r2SCAN with spin-orbit coupling run on InLi2Sb in Fm-3m, cubic finished: signed inversion gap at the r2SCAN level (positive if normal, negative if inverted) = -0.62 eV
r2SCAN with spin-orbit coupling run on BiCaNa in Pnma, orthorhombic finished: signed inversion gap at the r2SCAN level (positive if normal, negative if inverted) = 0.67 eV
r2SCAN with spin-orbit coupling run on Pb4SnTe5 in I4/mmm, tetragonal finished: signed inversion gap at the r2SCAN level (positive if normal, negative if inverted) = -0.03 eV
r2SCAN with spin-orbit coupling run on chalcopyrite AgSe2Tl in I-42d, tetragonal finished: signed inversion gap at the r2SCAN level (positive if normal, negative if inverted) = -0.52 eV
r2SCAN with spin-orbit coupling run on BaAuBi in F-43m finished: signed inversion gap at the r2SCAN level (positive if normal, negative if inverted) = -2.21 eV
r2SCAN with spin-orbit coupling run on AlIrTiZn in F-43m, cubic finished: signed inversion gap at the r2SCAN level (positive if normal, negative if inverted) = 1.00 eV
r2SCAN with spin-orbit coupling run on Au3Bi2NaRb2 in R3m, rhombohedral finished: signed inversion gap at the r2SCAN level (positive if normal, negative if inverted) = 0.44 eV